Calculated properties

PBEsol predicts that the neutral point defect Rhᵢ in cubic Rh₃La₄ (I-43d) (28-atom cell, Rh-rich) has a formation energy E_f of 0.3 eV. r²SCAN predicts that monoclinic In₂ZnCu₂Se₂S₃ (Cm) has an enthalpy of formation of -0.7 eV per atom. r²SCAN+SOC gives rhombohedral GaZn₂CuY₄ (R-3m) (remark: doubtful: it includes the strain energy of another functional's geometry) an enthalpy of formation of -0.4 eV per atom. vdW-DF3-opt1 gives a (010) slab of monoclinic AuBa₂N₂ (C2/c) (8.5 Å film) an E_vac − EF of 2.2 eV. PBEsol predicts that tetragonal Al₂CoRu₂ (I4/mmm) has a wavenumber of the lowest-lying optical phonon at the Brillouin zone centre (negative if imaginary) of 153.1 cm⁻¹. LDA gives a neutral O vacancy in Mg2FeO4 (I41/amd) (28-atom cell, from the pure elements) (remark: doubtful: it includes the strain energy of another functional's geometry) a formation energy E_f of 2.8 eV. PBEsol gives a neutral V vacancy (next to 4 Ti and 4 V) in TiV3 (Fm-3m) (32-atom cell, V-rich) a formation energy E_f of 1.3 eV. r²SCAN gives orthorhombic AlZr₃C (Cmcm) an atomic volume of 18 Å³/atom. r²SCAN+SOC gives a (100) slab of tetragonal Ga₂ZnPdLa (I-4m2) (6.5 Å film) (remark: doubtful: it includes the strain energy of another functional's geometry) a surface formation energy of 1.2 J m-2. HSE06 gives a (100) slab of orthorhombic Sc₂Se₂Te (Immm) (5.9 Å film) a surface formation energy of 1.0 J m-2. SevenNet-0 (machine-learned potential) predicts that the neutral point defect V_C in rhombohedral Sc₈C₃NS₃ (R-3m) (30-atom cell, from the pure elements) has a formation energy E_f of 2.2 eV. PET-OMat-S (machine-learned potential) gives orthorhombic Ga₄PdLa (Cmcm) an incompressibility of 71 GPa. PBEsol predicts that a (100) slab of tetragonal MnCr₂V (I4/mmm) (6.0 Å film) (remark: doubtful) has a magnetic moment per atom of 0.1 Bohr magnetons per atom. PBEsol gives the point defect Bi_Ti in rhombohedral TiMnSc₂O₆ (R3) (1 in 4) a net μ_spin per cell of 19 Bohr magnetons and a maximum local spin moment of 4.008 Bohr magnetons. r²SCAN predicts that orthorhombic Zn₂CdSTe₂ (Imm2) has an atomic volume of 27 Å³/atom. PBEsol predicts that a neutral Cu-on-Zn antisite in SrIrCuZn (R3m) (32-atom cell) has an electronic DOS in a window of about ±0.4 eV centered on the Fermi energy of 0.474 states/eV per atom. OFR2 gives DySe (Fm-3m) an electronic DOS in a window of about ±0.2 eV centered on the Fermi energy of 3.059 states/eV per atom, a Fermi-surface average of vF of 0.651 10⁵ m/s, a spin polarization near the Fermi level of -91.77 % and a maximum local spin moment of 4.277 Bohr magnetons. PBEsol gives a (11-20) slab of hexagonal Ta₃AsP₂ (P-6m2) (9.9 Å film) a surface formation energy of 2.7 J m-2. PBEsol gives RbTl3Ta2S2Br10 (Pmm2) (remark: doubtful) a direction-averaged hole mass mh (harmonic mean) of 1.333 m_0. rVV10 predicts that a 2D slab of trigonal PtLi₂Br₆ (P-31m) (2 layers) has a calculated bandgap of 1.6 eV. r²SCAN gives a neutral Pt vacancy (next to 4 In, 6 Pd and 2 Pt) in PtPdIn (C2/m) (36-atom cell) an average outward displacement of the defect's nearest neighbors of -0.035 Å and a maximum host-atom displacement of 0.065 Å. PBEsol predicts that a (110) slab of tetragonal Pt₅Ru₃ (P4/mmm) (7.7 Å film) has an E_vac − EF of 5.5 eV. r²SCAN gives the point defect Hf_Mo in wolframite-type magnesium molybdate (1 in 4) a lattice parameter along the a axis of 4.688 Å, a lattice constant b of 5.732 Å, a lattice parameter c of 5.017 Å, a mean distance between the dopant and its 4 nearest neighbours of 2.053 Å and a change in cell volume per atom of 3.235 %. r²SCAN gives tetragonal ordered Cd₀.₇₅Hg₀.₂₅Te (I-42m) a lattice parameter along the a axis of 6.560 Å and a lattice parameter c of 13.13 Å. LDA predicts that the point defect Cr_Co in cubic Pt₃Co (Pm-3m) (1 in 8) (remark: doubtful) has a net μ_spin per cell of 20.59 Bohr magnetons. r²SCAN gives the point defect Bi_Sb in orthorhombic CuMgSb (Pnma) (1 in 16) a substitution energy of 0.6 eV. revTPSS gives the point defect Ru_Rh in tetragonal Al₄IrRh (P4/mmm) (1 in 4) (remark: doubtful: it includes the strain energy of another functional's geometry) a substitution energy of 0.5 eV. M06-2X gives tetragonal TaCuAg₂Te₄ (P-42m) a calculated bandgap of 3.9 eV. r²SCAN+rVV10 gives orthorhombic Mo₃TaSe₈ (Pmm2) (remark: doubtful: it includes the strain energy of another functional's geometry) an enthalpy of formation of -0.8 eV per atom. BEEF-vdW gives the (100) surface of Nb8Ni (I4/mmm) (14.3 Å film) an E_vac − EF of 3.9 eV. PBEsol predicts that the point defect Te_Mo in tetragonal vanadyl molybdate (VMoO₅) (P4/n) (1 in 4) has a lattice parameter along the a axis of 6.544 Å, a lattice parameter c of 4.432 Å, a mean distance between the dopant and its 4 nearest neighbours of 1.990 Å and a change in cell volume per atom of -1.023 %. SevenNet-0 (machine-learned potential) gives monoclinic Na₂SiN₂ (C2/m) (remark: doubtful) an atomic volume of 15 Å³/atom.